Simulation summary

Within vdW-DF-cx, Cu₆TaTi₂ in P6/mmm, no. 191 (at 6 GPa) is found to have a mean density of states in a window of roughly ±0.2 eV centred on E_F of 0.474 states/eV per atom.
Within rSCAN, La₃MgO in Pm3̄m, no. 221 is found to have a mean density of states in a window of roughly ±0.2 eV centred on E_F of 0.729 states/eV per atom.
Within r2SCAN, NpCo2 in Fd-3m (+2.25% biaxial strain in the (001) plane, other dimensions held) is found to have a mean density of states in a window of roughly ±0.2 eV centred on E_F of 1.574 states/eV per atom, a spin polarization around the Fermi energy of 65.98 % and a highest spin moment of any atom of 3.722 μB. Experimentally, unstrained NpCo2 (cubic Laves phase (MgCu2 type), Fd-3m) has an ordered moment of 0.5 μB (for Np, neutron diffraction or Mössbauer).
Within r2SCAN, Cr₃TiC₂N₂ in C2/m, no. 12 (on the lattice of HfCr3C2N2) is found to have a mean density of states in a window of roughly ±0.2 eV centred on E_F of 0.454 states/eV per atom.
Within r2SCAN, Sc₄GeTe₃ in Pm3̄m, no. 221 is found to have a mean density of states in a window of roughly ±0.2 eV centred on E_F of 0.466 states/eV per atom, a G_VRH of 43.06 GPa, a polycrystalline Young's modulus (Hill) of 107.7 GPa, a second-order elastic constant C11 of 171.9 GPa, a second-order elastic constant C12 of 22.09 GPa and a second-order elastic constant C44 of 29.20 GPa.
Within PBEsol, Co2CuAl4 in R-3m is found to have a mean density of states in a window of roughly ±0.2 eV centred on E_F of 0.344 states/eV per atom, a G_VRH of 85.53 GPa, a polycrystalline Young's modulus (Hill) of 214.8 GPa, a second-order elastic constant C11 of 279.9 GPa, a second-order elastic constant C12 of 105.2 GPa and a second-order elastic constant C13 of 74.05 GPa.
V3AlN in Cmcm was studied in r2SCAN+rVV10, where its mean density of states in a window of roughly ±0.2 eV centred on E_F equals 0.818 states/eV per atom.
Cu₂Ti in Cmcm, no. 63 was studied in HSE06, where its mean density of states in a window of roughly ±0.2 eV centred on E_F equals 0.321 states/eV per atom, its spin polarization around the Fermi energy equals -5.34 % and its highest spin moment of any atom equals 0.946 μB.